Computed values

We ran r2SCAN+D3(BJ)-ATM on a neutral As vacancy (next to 4 In) in In5Ga2As3Sb4 [Cm] (42-atom cell, from the pure elements) (remark: doubtful) and found that its energy of formation is 2.45 eV.
When a neutral tantalum monovacancy (V_Ta) (next to 8 Rh and 4 Ta) in Rh2IrTa3 [P4/mmm, No. 123] (relative to the pure elements, supercell of 24 atoms) is calculated with r2SCAN+SOC (remark: doubtful: it includes the strain energy of another functional's geometry), the energy of formation is 2.11 eV.
When the neutral oxygen self-interstitial (O_i) in VBiO4 [Pnna, No. 52] (relative to the pure elements, supercell of 48 atoms) is calculated with r2SCAN+D3(BJ)-ATM, the energy of formation is 1.38 eV.
We ran HSE06 on a neutral yttrium monovacancy (V_Y) (3-fold site) in Y8Ge5S [I-4, No. 82] (relative to the pure elements, supercell of 28 atoms) (remark: doubtful: it includes the strain energy of another functional's geometry) and found that its energy of formation is 1.68 eV.
We ran HSE06 on a neutral magnesium monovacancy (V_Mg) (next to 8 Ca and 6 Mg) in AlMg2Ca3 [P2/m, No. 10] (relative to the pure elements, supercell of 48 atoms) (remark: doubtful: it includes the strain energy of another functional's geometry) and found that its energy of formation is 0.77 eV.
We ran r²SCAN on a neutral W vacancy (site 2 of 2) in W2Ir5Pt [Amm2] (32-atom cell, from the pure elements) and found that its energy of formation is 1.86 eV.
We ran r²SCAN on a neutral selenium monovacancy (V_Se) (6-fold site) in Ge7SSe2Te4 [Cm, No. 8] (relative to the pure elements, supercell of 42 atoms) and found that its energy of formation is 2.65 eV.
When a neutral tin monovacancy (V_Sn) (site 1 of 4) in Sn4S3SeTe4 [P3m1, No. 156] (relative to the pure elements, supercell of 36 atoms) is calculated with r2SCAN+D3(BJ), the energy of formation is 1.63 eV.
When neutral antisite arsenic on the phosphorus sublattice (As_P) in ordered HfAs0.5P0.5 [P6_3/mmc, No. 194] (relative to the pure elements, supercell of 32 atoms) is calculated with HSE06 (remark: doubtful: it includes the strain energy of another functional's geometry), the energy of formation is 0.79 eV.
We ran r²SCAN on a neutral silicon monovacancy (V_Si) in Al4Fe5Si [P4/mmm, No. 123] (relative to the pure elements, supercell of 40 atoms) (remark: doubtful: it includes the strain energy of another functional's geometry) and found that its energy of formation is 2.98 eV.
We ran rev-vdW-DF2 on a neutral selenium monovacancy (V_Se) (site 2 of 2) in Pb6S2Se3Te [P-3m1, No. 164] (relative to the pure elements, supercell of 36 atoms) (remark: doubtful: it includes the strain energy of another functional's geometry) and found that its energy of formation is 2.35 eV.
When a neutral calcium monovacancy (V_Ca) in Zn3RhCa2 [R-3m, No. 166] (relative to the pure elements, supercell of 24 atoms) is calculated with MS-B86bl (remark: doubtful: it includes the strain energy of another functional's geometry), the energy of formation is 0.93 eV.